[transition-state theory on ωB97M-V//r2SCAN+rVV10] amorphous HfO₂ with 6.7 OH per 100 Å² of surface, H2O adsorbed on a full inhibitor layer of bis(dimethylamino)dimethylsilane (bound by SiMe2(NMe2)2 + H* → SiC4H12N* + C2H7N; 1.7 per nm²), surface cell area 1.19 nm², p = 10 Pa (remark: r2SCAN+rVV10 missed its lab check on layers' densities and losses; one patch of a glass that a learned potential made): log10 of the equilibrium fractional coverage by the intact molecule, ignoring reactions (250 °C) = -6.4
[DFT (LDA)] bilayer of WSSe (S-W-Se from the bottom) on WSSe (Se-W-S from the bottom) in AbA CbC stacking, stacking order: bottom → top, anions: uppercase (remark: not checked against measurements): energy relative to AbA BaB stacking = 20.32 meV per unit cell, interlayer spacing between the facing atomic planes = 2.965 Å, interlayer shear mode of rigid layers = 13.9 cm-1, interlayer breathing mode of rigid layers = 23.9 cm-1
[PBEsol on HSE06 geometries] 4H-SiC, Ge-vacancy pair (Ge_Si–V_C), 4H polytype, charge -1, spin 1/2, on the hexagonal site of C and the hexagonal site of Si, about C1 symmetry, nucleus: Si with 4 C at 1.88 to 1.90 Å, 3.09 Å from the atom with the most spin (remark: the isotropic part lacks core polarization): isotropic ²⁹Si hyperfine coupling a = -31.6 MHz, axial ²⁹Si hyperfine coupling b (A∥ = a + 2b) = -2.97 MHz
[DFT (r2SCAN)] amorphous phase of In-Ga-Zn-O with 10:1:1 cation stoichiometry, O atom (bonded to 4 In; 3.09 Å from the defect) at interstitial H (charge +1; as a hydroxyl; nearest metals In at 2.6 Å, In at 2.7 Å, In at 2.8 Å, Ga at 3.0 Å and In at 3.2 Å) (remark: such values missed their lab check; a learned potential made the glass): quadrupole coupling C_Q of ¹⁷O = 2.27 MHz, field-gradient asymmetry η = 0.87
[LC-ωPBE-D3(BJ)/SMD//B3LYP-D4] the aqueous cleavage of the Si-N bond of Si(SiH3)(NH2)2-NHSiH3 (a cluster model of silicon-rich nitride) by HF, 3 further explicit waters, etchant at 1 mol/L, associative path (remark: this method missed its lab check): Gibbs energy of the fifth transition state relative to the separated reactants (H transfer, 25 °C) = -12.3 kJ/mol, Gibbs energy of the fifth intermediate relative to the separated reactants (adduct, 25 °C) = -17.7 kJ/mol, Gibbs energy of the product complex relative to the separated reactants (25 °C) = -69.8 kJ/mol
[PBE0-D3(BJ)//ωB97X-D3(BJ)] gas-phase dissociative ionization e⁻ + AlH2(OMe) → AlH2⁺ + OCH3 + 2 e⁻ (remark: not checked against measurements): thermochemical threshold energy at 0 K = 11.86 eV
[r2SCAN+rVV10] antipolar o-Hf₀.₅Zr₀.₅O₂ (010) film (Pbca, freestanding, 6 cation layers thick), pristine surface, alternating planes of hafnium and zirconium, indexed using lattice parameters 10.0, 5.2 and 5.1 Å (remark: not checked against measurements): mean bond length in cation layer 1 (counted from the face with the higher vacuum level) = 2.050 Å, mean bond length in cation layer 2 (counted from the face with the higher vacuum level) = 2.134 Å, mean bond length in cation layer 3 (counted from the face with the higher vacuum level) = 2.140 Å, mean bond length in cation layer 4 (counted from the face with the higher vacuum level) = 2.140 Å, mean bond length in cation layer 5 (counted from the face with the higher vacuum level) = 2.132 Å, mean bond length in cation layer 6 (counted from the face with the higher vacuum level) = 2.062 Å
[optB88-vdW//r2SCAN+rVV10] amorphous SiO₂ with 4.1 OH per 100 Å² of surface, reaction O-H* + Ru(tmm)(CO)3 → O-Ru(CO)3(tmm·H)* (Ru(tmm)(CO)3 = tricarbonyl(trimethylenemethane)ruthenium) at a full inhibitor layer of (3-aminopropyl)triethoxysilane (bound by APTES + H* → SiC7H18NO2* + C2H6O; 1.4 per nm²), slab cell with a surface area of 1.45 nm² (remark: not checked against measurements; one patch of a glass that a learned potential made; the slab has a lower form): reaction energy (from the separated reactants to the adsorbed products) = 0.08 eV